Calculated properties

With r2SCAN meta-GGA, we obtain for BiSn3Cu4Ba2 [P-4m2] ((100) biaxial strain, ε = -2%) (remark: doubtful) a density of states within about 0.2 eV of the Fermi energy of 0.515 states/eV per atom.

Calculations on Mo3Co3Ag2 [Pmm2] with GGA-PBEsol yield a density of states within about 0.2 eV of the Fermi energy of 1.081 states/eV per atom, a spin polarization near EF of -21.76 % and a maximum local spin moment of 1.456 μB.

With HSEsol, we obtain for Pb2Mn2Ba [I4/mmm] (using the BaMn2Sn2 cell parameters) a density of states within about 0.2 eV of the Fermi energy of 0.134 states/eV per atom and a maximum local spin moment of 4.294 μB.

With r2SCAN meta-GGA, we obtain for Ni3Mo [Pmmn] ((001) biaxial strain, ε = +0.8%) a density of states within about 0.2 eV of the Fermi energy of 0.767 states/eV per atom, a strain energy per atom of 1.955 meV atom⁻¹ and an avg. in-plane stress (+ = tension) of 3.392 GPa.

Calculations on SnIn2Te [Pmn21] with AM05 yield a density of states within about 0.2 eV of the Fermi energy of 0.084 states/eV per atom.

With r2SCAN meta-GGA, we obtain for Ti2GeN [P63/mmc] a density of states within about 0.2 eV of the Fermi energy of 0.506 states/eV per atom.

With DFT-LDA, we obtain for Li8Pt [I4/mmm] a density of states within about 0.2 eV of the Fermi energy of 0.408 states/eV per atom.

Calculations on Ni2Pt3Fe [Cmmm] with DFT-LDA yield a density of states within about 0.2 eV of the Fermi energy of 1.091 states/eV per atom, a spin polarization near EF of -38.11 % and a maximum local spin moment of 2.992 μB.

Calculations on Sn3AgAu3 [Cm] ((100) biaxial strain, ε = +0.5%) with DFT-LDA yield a density of states within about 0.2 eV of the Fermi energy of 0.372 states/eV per atom.

Calculations on CuNiBa2As2 [P-6m2] (using the Sr2NiCuAs2 cell parameters) with HSE06 hybrid DFT yield a density of states within about 0.2 eV of the Fermi energy of 0.290 states/eV per atom.

Calculations on Co4TaCa2Si3 [P-4m2] (using the Ca2TaIr4Si3 cell parameters) with optB86b-vdW yield a density of states within about 0.2 eV of the Fermi energy of 0.837 states/eV per atom.

Calculations on TaMo3C2N2 [R-3m] (using the Zr3TaC2N2 cell parameters) with BEEF-vdW yield a density of states within about 0.2 eV of the Fermi energy of 0.820 states/eV per atom.

With TM, we obtain for Hf5BiN4 [C2/m] (using the ScHf5N4 cell parameters) a density of states within about 0.2 eV of the Fermi energy of 0.518 states/eV per atom.

With r2SCAN meta-GGA, we obtain for In4SbSe3 [I4/mmm] (-0.5% biaxial strain in the (001) plane) a density of states within about 0.2 eV of the Fermi energy of 0.362 states/eV per atom, a strain energy per atom of 0.426 meV atom⁻¹ and an avg. in-plane stress (+ = tension) of -0.499 GPa.

Calculations on W [Fd-3m] with BEEF-vdW yield a density of states within about 0.2 eV of the Fermi energy of 1.458 states/eV per atom.

Calculations on Al3P2Sb [Immm] (using the Al3As2Sb cell parameters) with HSE06 hybrid DFT yield a density of states within about 0.2 eV of the Fermi energy of 0.199 states/eV per atom.

With optB88-vdW, we obtain for CuCo2Sn2 [Pmma] (+0.8% biaxial strain in the (100) plane) a density of states within about 0.2 eV of the Fermi energy of 0.692 states/eV per atom, a spin polarization near EF of -18.30 % and a maximum local spin moment of 0.331 μB.

Calculations on Re7V [P4/mmm] with HSE12 yield a density of states within about 0.2 eV of the Fermi energy of 0.506 states/eV per atom.

Calculations on PdPt3In4 [Im-3m] (+0.75% uniaxial strain along [110]) with r²SCAN+SOC yield a density of states within about 0.2 eV of the Fermi energy of 0.323 states/eV per atom.

Calculations on Ti2WSe6 [C2/m] with r²SCAN+rVV10 yield a density of states within about 0.2 eV of the Fermi energy of 0.537 states/eV per atom.

Calculations on AgTeS2 [Pmn21] ((010) biaxial strain, ε = -1%) with HSE06 hybrid DFT yield a density of states within about 0.2 eV of the Fermi energy of 0.113 states/eV per atom, a strain energy per atom of 0.673 meV atom⁻¹ and an avg. in-plane stress (+ = tension) of -0.460 GPa.

Calculations on Ru3Ti5 [P4/mmm] ((100) biaxial strain, ε = +2.4%) with DFT-LDA yield a density of states within about 0.2 eV of the Fermi energy of 0.778 states/eV per atom.

Calculations on CuIrWTi [Pm] (using the TiWNiCu cell parameters) with EV93 yield a density of states within about 0.2 eV of the Fermi energy of 0.636 states/eV per atom.

With r²SCAN+rVV10, we obtain for ReCl6 [P-31m] a density of states within about 0.2 eV of the Fermi energy of 0.489 states/eV per atom, a spin polarization near EF of 99.75 % and a maximum local spin moment of 0.933 μB.

With MS-PBEl, we obtain for Pd5Ag4 [I4/m] a density of states within about 0.2 eV of the Fermi energy of 0.626 states/eV per atom.

Calculations on Pt3CuAl4 [Pmmm] with MS2 yield a density of states within about 0.2 eV of the Fermi energy of 0.257 states/eV per atom.

Calculations on PdFeSc4 [P4/mmm] (using the Sc4FeCo cell parameters) with r2SCAN meta-GGA yield a density of states within about 0.2 eV of the Fermi energy of 0.680 states/eV per atom.

With DFT-LDA, we obtain for Zn3Au5 [P4/mmm] (external pressure of 10 GPa) a density of states within about 0.2 eV of the Fermi energy of 0.234 states/eV per atom.

Calculations on Hf2Nb3N4 [P-3m1] (on the lattice of Hf2Zr3N4) with WC yield a density of states within about 0.2 eV of the Fermi energy of 0.373 states/eV per atom.

Calculations on NiTl2H4 [I4/mmm] with mTASK yield a density of states within about 0.2 eV of the Fermi energy of 0.162 states/eV per atom.

With GGA-PBEsol, we obtain for Pb2Fe2Ca2C [C2/m] ((001) biaxial strain, ε = -4.5%) a density of states within about 0.2 eV of the Fermi energy of 0.640 states/eV per atom, a strain energy per atom of 24.47 meV atom⁻¹ and an avg. in-plane stress (+ = tension) of -4.078 GPa.

With GGA-PBEsol, we obtain for CuNi3 [Pmm2] a density of states within about 0.2 eV of the Fermi energy of 1.445 states/eV per atom, an average vF of 1.892 10⁵ m/s, a spin polarization near EF of -71.04 %, a maximum local spin moment of 0.507 μB, a magnetocrystalline anisotropy energy (positive for an easy axis) of -0.030 meV atom⁻¹ and a K_MCA (> 0 for an easy axis) of -0.454 MJ/m³.